Computed values

Ca3AgAl3Sn2 (space group P-62m) by DFT (r2SCAN) → electrons per atom (filled shells, Sn 5p) 3.6, band centre from the Fermi level (filled shells, Sn 5p) -2.31 eV
trigonal Mg$_{6}$Pd$_{10}$Ag (space group P$\bar{3}$1m) by DFT (r2SCAN) → electrons per atom (filled shells, Pd 4d) 9.6, band centre from the Fermi level (filled shells, Pd 4d) -2.78 eV, electrons per atom (filled shells, Ag 4d) 9.9, band centre from the Fermi level (filled shells, Ag 4d) -4.84 eV
monoclinic Cs$_{4}$Tc$_{6}$S$_{13}$ (space group C2/c) by r2SCAN+rVV10 → electrons per atom (filled shells, Cs 5p) 6.0, band centre from the valence band top (filled shells, Cs 5p) -8.56 eV, electrons per atom (filled shells, Tc 4d) 5.7, band centre from the valence band top (filled shells, Tc 4d) -3.41 eV, electrons per atom (filled shells, S 3p) 4.5, band centre from the valence band top (filled shells, S 3p) -3.24 eV
monoclinic Sc$_{4}$Ni$_{3}$Cu$_{2}$ (space group C2/m) by DFT (r2SCAN) → electrons per atom (filled shells, Sc 3d) 2.0, band centre from the Fermi level (filled shells, Sc 3d) -2.02 eV, electrons per atom (filled shells, Ni 3d) 8.9, band centre from the Fermi level (filled shells, Ni 3d) -1.95 eV, electrons per atom (filled shells, Cu 3d) 9.7, band centre from the Fermi level (filled shells, Cu 3d) -3.28 eV
tetragonal Rb$_{3}$ZnH$_{5}$ (space group I4/mcm) by DFT (r2SCAN) → electrons per atom (filled shells, Rb 4p) 6.0, band centre from the valence band top (filled shells, Rb 4p) -10.71 eV, electrons per atom (filled shells, Zn 3d) 10, band centre from the valence band top (filled shells, Zn 3d) -5.64 eV, electrons per atom (filled shells, H 1s) 1.6, band centre from the valence band top (filled shells, H 1s) -1.69 eV
orthorhombic BaLaPd$_{2}$Sn$_{4}$ (space group Amm2) by DFT (r2SCAN) → electrons per atom (filled shells, Pd 4d) 9.3, band centre from the Fermi level (filled shells, Pd 4d) -3.36 eV, electrons per atom (filled shells, Sn 5s) 1.4, band centre from the Fermi level (filled shells, Sn 5s) -7.44 eV, electrons per atom (filled shells, Sn 5p) 2.9, band centre from the Fermi level (filled shells, Sn 5p) -2.55 eV
Zr2FeIr2CuAl2 (space group P-4m2) by DFT (r2SCAN) → electrons per atom (filled shells, Cu 3d) 9.7, band centre from the Fermi level (filled shells, Cu 3d) -3.47 eV, electrons per atom (filled shells, Al 3p) 2.5, band centre from the Fermi level (filled shells, Al 3p) -3.50 eV
Mg2CrRh9 (space group P4/mmm) by DFT (r2SCAN) → electrons per atom (filled shells, Cr 3d) 4.9, band centre from the Fermi level (filled shells, Cr 3d) -2.39 eV, electrons per atom (filled shells, Rh 4d) 8.3, band centre from the Fermi level (filled shells, Rh 4d) -2.66 eV
orthorhombic Fe$_{2}$Ni$_{5}$Si (space group Pbam) by DFT (r2SCAN) → electrons per atom (filled shells, Fe 3d) 6.6, band centre from the Fermi level (filled shells, Fe 3d) -3.75 eV, electrons per atom (filled shells, Ni 3d) 8.8, band centre from the Fermi level (filled shells, Ni 3d) -2.63 eV, electrons per atom (filled shells, Si 3p) 3.3, band centre from the Fermi level (filled shells, Si 3p) -5.12 eV
MgAl2 (space group Fd-3m) by DFT (r2SCAN) → electrons per atom (filled shells, Al 3p) 2.5, band centre from the Fermi level (filled shells, Al 3p) -3.79 eV
rhombohedral CH$_{2}$CoO$_{3}$ (space group R$\bar{3}$) by r2SCAN+U+rVV10 → electrons per atom (filled shells, O 2p) 4.9, band centre from the valence band top (filled shells, O 2p) -4.31 eV
Zr6Fe2In (space group Immm) by DFT (r2SCAN) → electrons per atom (filled shells, In 5p) 2.6, band centre from the Fermi level (filled shells, In 5p) -2.25 eV
triclinic C$_{32}$H$_{16}$F$_{12}$N$_{6}$O$_{4}$S$_{8}$Zn (space group P$\bar{1}$) by r2SCAN+rVV10 → electrons per atom (filled shells, F 2p) 5.0, band centre from the valence band top (filled shells, F 2p) -7.64 eV
orthorhombic Cs$_{2}$Cu$_{2}$NbTe$_{4}$ (space group C222) by r2SCAN+rVV10 → electrons per atom (filled shells, Te 5s) 1.8, band centre from the Fermi level (filled shells, Te 5s) -12.19 eV, electrons per atom (filled shells, Te 5p) 4.7, band centre from the Fermi level (filled shells, Te 5p) -3.64 eV
CaAg4Sb2 (space group R-3m) by DFT (r2SCAN) → electrons per atom (filled shells, Ag 4d) 9.9, band centre from the Fermi level (filled shells, Ag 4d) -5.12 eV, electrons per atom (filled shells, Sb 5s) 1.8, band centre from the Fermi level (filled shells, Sb 5s) -9.81 eV, electrons per atom (filled shells, Sb 5p) 4.4, band centre from the Fermi level (filled shells, Sb 5p) -2.97 eV
tetragonal MnRu$_{4}$Al$_{3}$ (space group P4/mmm) by DFT (r2SCAN) → electrons per atom (filled shells, Mn 3d) 5.5, band centre from the Fermi level (filled shells, Mn 3d) -2.61 eV, electrons per atom (filled shells, Ru 4d) 7.5, band centre from the Fermi level (filled shells, Ru 4d) -2.31 eV, electrons per atom (filled shells, Al 3p) 2.1, band centre from the Fermi level (filled shells, Al 3p) -3.60 eV
tetragonal ThBi$_{2}$ (space group P4/nmm) by r2SCAN+rVV10 → electrons per atom (filled shells, Th 6d) 2.7, electrons per atom (filled shells, Th 5f) 0.5, band centre from the Fermi level (filled shells, Th 5f) -1.18 eV, electrons per atom (filled shells, Bi 6s) 1.7, band centre from the Fermi level (filled shells, Bi 6s) -10.62 eV, electrons per atom (filled shells, Bi 6p) 3.3
monoclinic Y$_{3}$ScMg (space group C2/m) by DFT (r2SCAN) → electrons per atom (filled shells, Y 4d) 2.2, band centre from the Fermi level (filled shells, Y 4d) -1.02 eV, electrons per atom (filled shells, Sc 3d) 1.7, band centre from the Fermi level (filled shells, Sc 3d) -0.80 eV
tetragonal Ce$_{2}$OsRhAs$_{2}$O$_{2}$ (space group P$\bar{4}$m2) by DFT (r2SCAN) → electrons per atom (filled shells, Ce 5d) 1.4, band centre from the Fermi level (filled shells, Ce 5d) -4.67 eV, electrons per atom (filled shells, Ce 4f) 1.1, band centre from the Fermi level (filled shells, Ce 4f) -1.03 eV, electrons per atom (filled shells, Os 5d) 7.0, band centre from the Fermi level (filled shells, Os 5d) -3.03 eV
triclinic C$_{7}$H$_{12}$Cl$_{3}$NO$_{4}$S (space group P$\bar{1}$) by r2SCAN+rVV10 → electrons per atom (filled shells, C 2p) 2.5, band centre from the valence band top (filled shells, C 2p) -5.96 eV, electrons per atom (filled shells, H 1s) 0.6, band centre from the valence band top (filled shells, H 1s) -6.46 eV, electrons per atom (filled shells, O 2p) 4.6, band centre from the valence band top (filled shells, O 2p) -4.55 eV
monoclinic Y$_{4}$CoBi (space group P2$_{1}$/c) by DFT (r2SCAN) → electrons per atom (filled shells, Y 4d) 2.1, band centre from the Fermi level (filled shells, Y 4d) -1.56 eV, electrons per atom (filled shells, Co 3d) 7.8, band centre from the Fermi level (filled shells, Co 3d) -1.80 eV, electrons per atom (filled shells, Bi 6s) 1.6, band centre from the Fermi level (filled shells, Bi 6s) -11.30 eV
Fe2Pt5Ge (space group Pbam) by DFT (r2SCAN) → electrons per atom (filled shells, Fe 3d) 6.4, band centre from the Fermi level (filled shells, Fe 3d) -3.82 eV, electrons per atom (filled shells, Pt 5d) 9.0, band centre from the Fermi level (filled shells, Pt 5d) -4.01 eV, electrons per atom (filled shells, Ge 4s) 1.4, band centre from the Fermi level (filled shells, Ge 4s) -10.37 eV
monoclinic C$_{9}$H$_{12}$N$_{2}$O$_{4}$ (space group Cc) by r2SCAN+rVV10 → electrons per atom (filled shells, N 2p) 3.6, band centre from the valence band top (filled shells, N 2p) -6.17 eV
tetragonal Ba$_{5}$Si$_{2}$Te (space group I4/mcm) by DFT (r2SCAN) → electrons per atom (filled shells, Te 5p) 5.3, band centre from the Fermi level (filled shells, Te 5p) -3.86 eV
monoclinic Ba$_{6}$BiSe$_{2}$I$_{3}$ (space group C2/m) by r2SCAN+rVV10 → electrons per atom (filled shells, Ba 5p) 6.0, band centre from the Fermi level (filled shells, Ba 5p) -14.96 eV, electrons per atom (filled shells, Bi 6s) 1.8, band centre from the Fermi level (filled shells, Bi 6s) -10.57 eV, electrons per atom (filled shells, Bi 6p) 5.0, band centre from the Fermi level (filled shells, Bi 6p) -2.06 eV
trigonal HfTeSe (space group P3m1) by r2SCAN+rVV10 → electrons per atom (filled shells, Hf 5d) 2.7, electrons per atom (filled shells, Te 5s) 1.8, band centre from the Fermi level (filled shells, Te 5s) -11.26 eV, electrons per atom (filled shells, Te 5p) 4.3, band centre from the Fermi level (filled shells, Te 5p) -2.75 eV, electrons per atom (filled shells, Se 4p) 4.5
monoclinic K$_{3}$Fe$_{2}$(PO$_{4}$)$_{3}$ (space group C2/c) by r2SCAN+U → electrons per atom (filled shells, K 3p) 6.0, band centre from the valence band top (filled shells, K 3p) -11.39 eV, electrons per atom (filled shells, Fe 3d) 5.6, band centre from the valence band top (filled shells, Fe 3d) -5.70 eV, electrons per atom (filled shells, P 3p) 1.0, band centre from the valence band top (filled shells, P 3p) -4.93 eV
La3Ti3O8Se2 (space group P21/m) by r2SCAN+U → electrons per atom (filled shells, La 5d) 1.2, band centre from the valence band top (filled shells, La 5d) -4.10 eV, electrons per atom (filled shells, La 4f) 0.2, band centre from the valence band top (filled shells, La 4f) -3.29 eV, electrons per atom (filled shells, Ti 3d) 2.0, band centre from the valence band top (filled shells, Ti 3d) -4.96 eV
monoclinic SrPoO$_{3}$ (space group P2$_{1}$/c) by DFT (r2SCAN) → electrons per atom (filled shells, Po 6p) 1.9, band centre from the valence band top (filled shells, Po 6p) -3.74 eV, electrons per atom (filled shells, O 2p) 5.1, band centre from the valence band top (filled shells, O 2p) -1.87 eV
rhombohedral Rb$_{3}$Ac$_{3}$NpSe$_{8}$ (space group R$\bar{3}$m) by r2SCAN+rVV10 → electrons per atom (filled shells, Rb 4p) 6.0, band centre from the valence band top (filled shells, Rb 4p) -10.23 eV, electrons per atom (filled shells, Ac 6d) 1.7, electrons per atom (filled shells, Ac 5f) 0.4, band centre from the valence band top (filled shells, Ac 5f) -2.14 eV, electrons per atom (filled shells, Np 6d) 2.2
Y2Cu4AgGa3 (space group P-4m2) by DFT (r2SCAN) → electrons per atom (filled shells, Ga 4s) 1.3, band centre from the Fermi level (filled shells, Ga 4s) -6.69 eV, electrons per atom (filled shells, Ga 4p) 2.7, band centre from the Fermi level (filled shells, Ga 4p) -2.69 eV
monoclinic C$_{14}$H$_{11}$O$_{4}$Rb (space group C2/c) by r2SCAN+rVV10 → electrons per atom (filled shells, Rb 4p) 6.0, band centre from the valence band top (filled shells, Rb 4p) -8.52 eV, electrons per atom (filled shells, H 1s) 0.7, band centre from the valence band top (filled shells, H 1s) -5.33 eV, electrons per atom (filled shells, C 2p) 2.7, band centre from the valence band top (filled shells, C 2p) -4.19 eV